NaSb(001) surface [P21/c], 11.0 Å thick film by r2SCAN => CBM depth below vacuum 2.44 eV
fcc elemental silver(001) surface, 10.1 Å thick film by SCC-DFTB (tight binding) => surface energy per unit area 1.20 J m-2 [experiment: Ag (Fm-3m): mean surface energy = 1.14 J/m² (crystal-vapor)]